| Formula | Space group | Case | Theory | Remark | Result |
|---|---|---|---|---|---|
| Ca5Ge3O11 | P-1 | electrons | r2SCAN + SOC | - | Seebeck coefficient at 600 K (doping 1e+18 per cm³) -488 μV/K; Seebeck coefficient at 600 K (doping 1e+19 per cm³) -293 μV/K; Seebeck coefficient at 600 K (doping 1e+20 per cm³) -120 μV/K |
| Rb$_2$KInF$_6$ | P2$_1$/c, monoclinic | mobile electrons | HSE06 + SOC | - | Seebeck coefficient at 600 K (doping 1e+18 per cm³) -508 μV/K; Seebeck coefficient at 600 K (doping 1e+19 per cm³) -312 μV/K; Seebeck coefficient at 600 K (doping 1e+20 per cm³) -135 μV/K |
| Nb$_2$Ru$_3$Sn$_2$ | R3m, rhombohedral | holes | HSE06 + SOC | - | Seebeck coefficient at 600 K (doping 1e+18 per cm³) 632 μV/K; Seebeck coefficient at 600 K (doping 1e+19 per cm³) 465 μV/K; Seebeck coefficient at 600 K (doping 1e+20 per cm³) 272 μV/K; Seebeck coefficient at 600 K (doping 1e+21 per cm³) 98 μV/K |
| NiSi3P4 | I-42m | electrons | HSE06 + SOC | - | Seebeck coefficient at 600 K (doping 1e+18 per cm³) -644 μV/K; Seebeck coefficient at 600 K (doping 1e+19 per cm³) -447 μV/K; Seebeck coefficient at 600 K (doping 1e+20 per cm³) -253 μV/K; Seebeck coefficient at 600 K (doping 1e+21 per cm³) -92 μV/K |
| SrGa$_2$P$_2$ | R$\bar{3}$m, rhombohedral | holes | r2SCAN + SOC | The undoped crystal's own electrons and holes change the coefficient by 10 μV/K or more up to 10¹⁸ per cm³ at 600 K and up to 10¹⁹ at 900 K, and the second set's often at heavier doping and lower temperature too. Those values hang on the gap, and on giving electrons and holes the same relaxation time. r2SCAN usually makes a gap too narrow. HSE06 gives these bands a gap of 0.56 eV | Seebeck coefficient at 600 K (doping 1e+18 per cm³) 122 μV/K; Seebeck coefficient at 600 K (doping 1e+19 per cm³) 188 μV/K; Seebeck coefficient at 600 K (doping 1e+20 per cm³) 72 μV/K |
| CdSnSbP | Cc | electrons | r2SCAN + SOC | The undoped crystal's own electrons and holes change the coefficient by 10 μV/K or more up to 10¹⁸ per cm³ at 600 K and up to 10¹⁸ at 900 K, and the second set's often at heavier doping and lower temperature too. Those values hang on the gap, and on giving electrons and holes the same relaxation time. r2SCAN usually makes a gap too narrow. HSE06 gives these bands a gap of 0.56 eV | Seebeck coefficient at 600 K (doping 1e+18 per cm³) -185 μV/K; Seebeck coefficient at 600 K (doping 1e+19 per cm³) -85 μV/K |
| Bi(HSeO$_3$)(SeO$_3$) | Cmc2$_1$, orthorhombic | holes | r2SCAN + SOC | - | Seebeck coefficient at 600 K (doping 1e+18 per cm³) 735 μV/K; Seebeck coefficient at 600 K (doping 1e+19 per cm³) 536 μV/K; Seebeck coefficient at 600 K (doping 1e+20 per cm³) 339 μV/K; Seebeck coefficient at 600 K (doping 1e+21 per cm³) 152 μV/K |
| Na$_5$GaGe$_2$ | P2$_1$/m, monoclinic | mobile electrons | r2SCAN + SOC | The undoped crystal's own electrons and holes change the coefficient by 10 μV/K or more up to 10¹⁸ per cm³ at 600 K and up to 10¹⁹ at 900 K, and the second set's often at heavier doping and lower temperature too. Those values hang on the gap, and on giving electrons and holes the same relaxation time. r2SCAN usually makes a gap too narrow. HSE06 gives these bands a gap of 0.38 eV | Seebeck coefficient at 600 K (doping 1e+18 per cm³) -330 μV/K; Seebeck coefficient at 600 K (doping 1e+19 per cm³) -234 μV/K; Seebeck coefficient at 600 K (doping 1e+20 per cm³) -158 μV/K; Seebeck coefficient at 600 K (doping 1e+21 per cm³) -76 μV/K |
| LaTiGe$_3$ | P6$_3$/mmc, hexagonal | mobile electrons | r2SCAN + SOC | The undoped crystal's own electrons and holes change the coefficient by 10 μV/K or more up to 10²¹ per cm³ at 300 K, up to 10²¹ at 600 K and up to 10²¹ at 900 K, and the second set's often at heavier doping and lower temperature too. Those values hang on the overlap, and on giving electrons and holes the same relaxation time. HSE06 gives these bands no gap | Seebeck coefficient at 600 K (doping 1e+18 per cm³) -11 μV/K; Seebeck coefficient at 600 K (doping 1e+19 per cm³) -11 μV/K; Seebeck coefficient at 600 K (doping 1e+20 per cm³) -11 μV/K; Seebeck coefficient at 600 K (doping 1e+21 per cm³) -16 μV/K |
| Ge2OF4 | Cc | holes | HSE06 + SOC | The holes are so heavy that they may hop rather than move in bands, which the calculation assumes | Seebeck coefficient at 600 K (doping 1e+18 per cm³) 767 μV/K; Seebeck coefficient at 600 K (doping 1e+19 per cm³) 569 μV/K; Seebeck coefficient at 600 K (doping 1e+20 per cm³) 371 μV/K; Seebeck coefficient at 600 K (doping 1e+21 per cm³) 180 μV/K |
| AgInGeTe$_4$ | I$\bar{4}$, tetragonal | holes | HSE06 + SOC | - | Seebeck coefficient at 600 K (doping 1e+18 per cm³) 545 μV/K; Seebeck coefficient at 600 K (doping 1e+19 per cm³) 351 μV/K; Seebeck coefficient at 600 K (doping 1e+20 per cm³) 178 μV/K; Seebeck coefficient at 600 K (doping 1e+21 per cm³) 66 μV/K |
| HfTi$_2$Ni$_4$Sb$_4$ | I$\bar{4}$2m, tetragonal | mobile electrons | r2SCAN + SOC | The undoped crystal's own electrons and holes change the coefficient by 10 μV/K or more up to 10¹⁸ per cm³ at 600 K and up to 10¹⁹ at 900 K, and the second set's often at heavier doping and lower temperature too. Those values hang on the gap, and on giving electrons and holes the same relaxation time. HSE06 gives these bands a gap of 0.88 eV | Seebeck coefficient at 600 K (doping 1e+18 per cm³) -618 μV/K; Seebeck coefficient at 600 K (doping 1e+19 per cm³) -492 μV/K; Seebeck coefficient at 600 K (doping 1e+20 per cm³) -298 μV/K; Seebeck coefficient at 600 K (doping 1e+21 per cm³) -124 μV/K |
| Sr$_3$Lu$_4$O$_9$ | R32, rhombohedral | holes | r2SCAN + SOC | The holes are so heavy that they may hop rather than move in bands, which the calculation assumes | Seebeck coefficient at 600 K (doping 1e+18 per cm³) 805 μV/K; Seebeck coefficient at 600 K (doping 1e+19 per cm³) 606 μV/K; Seebeck coefficient at 600 K (doping 1e+20 per cm³) 409 μV/K; Seebeck coefficient at 600 K (doping 1e+21 per cm³) 216 μV/K |
| half-Heusler NbRuSb | F$\bar{4}$3m, cubic | mobile electrons | r2SCAN + SOC | The undoped crystal's own electrons and holes change the coefficient by 10 μV/K or more up to 10¹⁸ per cm³ at 600 K and up to 10¹⁹ at 900 K, and the second set's often at heavier doping and lower temperature too. Those values hang on the gap, and on giving electrons and holes the same relaxation time. HSE06 gives these bands a gap of 1.00 eV | Seebeck coefficient at 600 K (doping 1e+18 per cm³) -418 μV/K; Seebeck coefficient at 600 K (doping 1e+19 per cm³) -338 μV/K; Seebeck coefficient at 600 K (doping 1e+20 per cm³) -159 μV/K; Seebeck coefficient at 600 K (doping 1e+21 per cm³) -69 μV/K |
| CuGa$_2$AsS$_2$ | I$\bar{4}$m2, tetragonal | mobile electrons | r2SCAN + SOC | The undoped crystal's own electrons and holes change the coefficient by 10 μV/K or more up to 10¹⁸ per cm³ at 600 K and up to 10¹⁹ at 900 K, and the second set's often at heavier doping and lower temperature too. Those values hang on the gap, and on giving electrons and holes the same relaxation time. r2SCAN usually makes a gap too narrow. HSE06 gives these bands a gap of 1.14 eV | Seebeck coefficient at 600 K (doping 1e+18 per cm³) -275 μV/K; Seebeck coefficient at 600 K (doping 1e+19 per cm³) -154 μV/K; Seebeck coefficient at 600 K (doping 1e+20 per cm³) -63 μV/K |
| LiMoS$_2$ | P$\bar{1}$, triclinic | mobile electrons | r2SCAN + SOC | The undoped crystal's own electrons and holes change the coefficient by 10 μV/K or more up to 10¹⁸ per cm³ at 900 K, and the second set's often at heavier doping and lower temperature too. Those values hang on the gap, and on giving electrons and holes the same relaxation time. r2SCAN usually makes a gap too narrow. HSE06 gives these bands a gap of 1.59 eV | Seebeck coefficient at 600 K (doping 1e+18 per cm³) -724 μV/K; Seebeck coefficient at 600 K (doping 1e+19 per cm³) -526 μV/K; Seebeck coefficient at 600 K (doping 1e+20 per cm³) -329 μV/K; Seebeck coefficient at 600 K (doping 1e+21 per cm³) -142 μV/K |
| LaF3 | P63cm | holes | HSE06 + SOC | - | Seebeck coefficient at 600 K (doping 1e+18 per cm³) 734 μV/K; Seebeck coefficient at 600 K (doping 1e+19 per cm³) 536 μV/K; Seebeck coefficient at 600 K (doping 1e+20 per cm³) 340 μV/K; Seebeck coefficient at 600 K (doping 1e+21 per cm³) 166 μV/K |
| layered double perovskite Cs$_4$CdSb$_2$Cl$_{12}$ | - | mobile electrons | HSE06 + SOC | - | Seebeck coefficient at 600 K (doping 1e+18 per cm³) -591 μV/K; Seebeck coefficient at 600 K (doping 1e+19 per cm³) -393 μV/K; Seebeck coefficient at 600 K (doping 1e+20 per cm³) -202 μV/K; Seebeck coefficient at 600 K (doping 1e+21 per cm³) -29 μV/K |
| NaIO$_3$ | Pnma, orthorhombic | holes | r2SCAN + SOC | - | Seebeck coefficient at 600 K (doping 1e+18 per cm³) 762 μV/K; Seebeck coefficient at 600 K (doping 1e+19 per cm³) 564 μV/K; Seebeck coefficient at 600 K (doping 1e+20 per cm³) 367 μV/K; Seebeck coefficient at 600 K (doping 1e+21 per cm³) 182 μV/K |
| Mg3TiO2(BO3)2 | Pmc21 | holes | HSE06 + SOC | The holes are so heavy that they may hop rather than move in bands, which the calculation assumes | Seebeck coefficient at 600 K (doping 1e+18 per cm³) 833 μV/K; Seebeck coefficient at 600 K (doping 1e+19 per cm³) 635 μV/K; Seebeck coefficient at 600 K (doping 1e+20 per cm³) 436 μV/K; Seebeck coefficient at 600 K (doping 1e+21 per cm³) 236 μV/K |
| BaSr$_3$Ca$_2$Mo$_2$O$_{12}$ | R3m, rhombohedral | holes | r2SCAN + SOC | - | Seebeck coefficient at 600 K (doping 1e+18 per cm³) 808 μV/K; Seebeck coefficient at 600 K (doping 1e+19 per cm³) 610 μV/K; Seebeck coefficient at 600 K (doping 1e+20 per cm³) 411 μV/K; Seebeck coefficient at 600 K (doping 1e+21 per cm³) 214 μV/K |
| LiAuF$_6$ | R$\bar{3}$, rhombohedral | holes | HSE06 + SOC | The holes are so heavy that they may hop rather than move in bands, which the calculation assumes | Seebeck coefficient at 600 K (doping 1e+18 per cm³) 851 μV/K; Seebeck coefficient at 600 K (doping 1e+19 per cm³) 653 μV/K; Seebeck coefficient at 600 K (doping 1e+20 per cm³) 454 μV/K; Seebeck coefficient at 600 K (doping 1e+21 per cm³) 254 μV/K |
| In4P6N12S | Cm | holes | HSE06 + SOC | - | Seebeck coefficient at 600 K (doping 1e+18 per cm³) 700 μV/K; Seebeck coefficient at 600 K (doping 1e+19 per cm³) 502 μV/K; Seebeck coefficient at 600 K (doping 1e+20 per cm³) 304 μV/K; Seebeck coefficient at 600 K (doping 1e+21 per cm³) 112 μV/K |
| AgRhS$_2$ | R$\bar{3}$m, rhombohedral | mobile electrons | HSE06 + SOC | - | Seebeck coefficient at 600 K (doping 1e+18 per cm³) -601 μV/K; Seebeck coefficient at 600 K (doping 1e+19 per cm³) -403 μV/K; Seebeck coefficient at 600 K (doping 1e+20 per cm³) -213 μV/K; Seebeck coefficient at 600 K (doping 1e+21 per cm³) -77 μV/K |